First-principles data

Formula & Space group & System & Theory & Median free path (heat carriers) [nm] & Median speed (heat carriers) [km/s] & Median lifetime (heat carriers) [ps] \\
\hline
SrCu$_{2}$(TeO$_{3}$)$_{2}$Cl$_{2}$ & #4 & at 300 K & r2SCAN meta-GGA & 24 & 2.1 & 11 \\
Sr$_{3}$BiRhO$_{6}$ & #167 & at 600 K & r2SCAN meta-GGA & 11 & 2.5 & 3.9 \\
Ca$_{2}$ZnAsN & #11 & at 300 K & r2SCAN meta-GGA & 43 & 2.9 & 14 \\
Ti$_{3}$NbN$_{4}$ & #221 & at 600 K & r2SCAN meta-GGA & 51 & 4.3 & 9.6 \\
LiPdAlF$_{6}$ & #163 & at 300 K & r2SCAN meta-GGA & 32 & 3.2 & 8.1 \\
ordered In$_{0.75}$Al$_{0.25}$Sb & #121 & at 600 K & r2SCAN+rVV10 & 140 & 2.0 & 73 \\
Y$_{6}$TeO$_{12}$ & #148 & at 300 K & r2SCAN meta-GGA & 49 & 3.5 & 12 \\
Zr$_{2}$Al$_{4}$C$_{5}$ & #166 & at 600 K & r2SCAN meta-GGA & 12 & 3.9 & 3.8 \\